At the harmonic transition-state theory on RPBE//rev-vdW-DF2 level, the loss of one H atom from adsorbed CH3OH to the Ir(111) surface, leaving CH3O* and H*, at a fluorine precoverage of 13.6 atoms per nm² (surface cell area 1.03 nm²) shows a log10 of the forward rate constant in s⁻¹ (200 °C) of -3.2, a log10 of the forward rate constant in s⁻¹ (300 °C) of -0.2, a log10 of the forward rate constant in s⁻¹ (400 °C) of 1.9 and a log10 of the backward rate constant in s⁻¹ (300 °C, per site at unit coverages) of 9.6.